First-principles data

| Crystal | Case | Functional | Remark | Result |
|---|---|---|---|---|
| (111) face of TiN with a complete NH adlayer in the bulk-continuation nitrogen sites | tetrakis(ethylmethylamido)hafnium adsorbed, 1.47 nm² of surface per supercell | optB88-vdW//r2SCAN+rVV10 | not checked against measurements | energy change on adsorption of the intact molecule (negative if bound) -1.18 eV |
| amorphous SiO$_{2}$ surface with an OH density of 4.1 nm⁻² | tetrakis(dimethylamido)hafnium adsorbed on a full inhibitor layer of (dimethylamino)dimethyl(octyl)silane (bound by SiMe2(nOct)(NMe2) + H* → SiC10H23* + C2H7N; 2.8 per nm²), less one molecule per cell,, 1.45 nm² supercell, gas pressure 10 Pa | transition-state theory on HSE06-D3(BJ)//r2SCAN+rVV10 | not checked against measurements; a better pose may have been missed; one patch of a glass that a learned potential made; the reference layer relaxed to a lower form; the slab has a lower form; with estimated vibrations | log10 of the fractional coverage of physisorbed or chemisorbed intact molecules in equilibrium with the gas at 250 °C, not counting reactions -7.9 |
| amorphous HfO$_{2}$ surface with an OH density of 6.7 nm⁻² | reaction [C6H5O3P]H* + Hf(NMe2)4 → [C6H5O3P]Hf(NMe2)3* + HNMe2 (Hf(NMe2)4 = tetrakis(dimethylamido)hafnium) at a full inhibitor layer of phenylphosphonic acid (bound by PhPO3H2 + OH* → PC6H5O3* + H* + H2O; 3.3 per nm²), 1.19 nm² of surface per supercell | rev-vdW-DF2//r2SCAN+rVV10 | not checked against measurements; one patch of a glass that a learned potential made | ΔE, separated reactants → adsorbed products -0.36 eV |
| bare (110) face of tungsten | tris(tert-butoxy)(hydroxy)silane adsorbed on a full inhibitor layer of aniline (bound by aniline → C6H6N* + ½ H2; 2.7 per nm²), 1.48 nm² of surface per supercell | transition-state theory on rev-vdW-DF2//r2SCAN+rVV10 | not checked against measurements; with estimated vibrations | Arrhenius E$_{des}$ for intact molecular desorption at 250 °C 0.84 eV; log10 of the molecular desorption rate constant in s⁻¹ at 150 °C 9.7; log10 of the molecular desorption rate constant in s⁻¹ at 250 °C 11.6; log10 of the molecular desorption rate constant in s⁻¹ at 350 °C 12.9 |